Computed values

Ag2ZnIn (R3m) by PET-MAD-S 1.6 (machine-learned potential) => bulk modulus 61 GPa
MgGeF6 (Fm-3m) by r²SCAN => static relative permittivity 4.5
TiCuGe (P6̄2m, no. 189), with the lattice vectors of TiPdGe by HSE06 => mean density of states in a window of roughly ±0.2 eV centred on EF 0.653 states/eV per atom
SnPb₃Ge₈ (Cm, no. 8) by PBEsol => formation energy 0.16 eV/atom
SnGeSSe (R3m) by MACE-MPA-0 (machine-learned potential) => bulk modulus 31 GPa
MgLa₂HfO₆ (R3, no. 146) by PBEsol => C13 56.27 GPa, C33 123.5 GPa, C44 70.34 GPa, ν_VRH 0.280, longitudinal sound velocity vl (polycrystalline) 5.080 km s⁻¹, speed of sound (shear waves, polycrystal) 2.808 km s⁻¹
AuGa₂ (C2/c, no. 15), with the lattice vectors of AuSn₂ by HSE03 => mean density of states in a window of roughly ±0.2 eV centred on EF 0.367 states/eV per atom
Y₂AgCu (P4/mmm, no. 123) by PET-MAD-S 1.6 (machine-learned potential) => formation energy -0.26 eV/atom